Within r2SCAN+U, Co3ZnRb2F12 (P-1) is found to have an atomic volume of 15 A^3/atom.
Pd6CaAs4 (P-6m2) was studied in r2SCAN, where its atomic volume equals 17 A^3/atom.
Within r2SCAN, In6Pd5Rh (Cmmm) is found to have an atomic volume of 17 A^3/atom.
Within r2SCAN, YPt6Ge (P4/mmm) is found to have an atomic volume of 16 A^3/atom.
BaPt2GeSi (P4/nmm) was studied in r2SCAN, where its atomic volume equals 20 A^3/atom.
Within r2SCAN, ZnPd6Sb (P4/mmm) is found to have an atomic volume of 15 A^3/atom.
Within r2SCAN, AlNb2TiB8 (P6/mmm) is found to have an atomic volume of 9 A^3/atom.
Y3RhIr2Sn3 (P-62m) was studied in r2SCAN, where its atomic volume equals 21 A^3/atom.